First-principles data

Q: What does HISS give for near-interfacial O_i defect in an a-HfO2/a-In2O3 stack (5.0 Å into the amorphous In2O3 from interface 2, bonded to 2 In + 1 O at charge +2, bonded to 3 In at charge -2) (remark: one site in one model; shallow levels aren't counted; includes a wider rearrangement of the stack; the defect moves or rebonds away from this site; its depth differs with its charge)?
A: The equilibrium charge state for E_F = E_VBM of a-In2O3 is 2 e and the stable charge state with the Fermi level at the conduction band minimum of a-In2O3 is -2 e.